Computed values

## AgCu2F6 in P21/c
r²SCAN results
first-order pressure coefficient of the electronic gap: -36.3 meV/GPa
calculated slope of Eg versus the natural logarithm of volume: 2.40 eV
calculated volume deformation potential of the minimum direct band gap: 2.68 eV
relative change in magnetic moment per unit volumetric strain, (dM/M)/(dV/V): -0.03
bulk modulus B: 66.1 GPa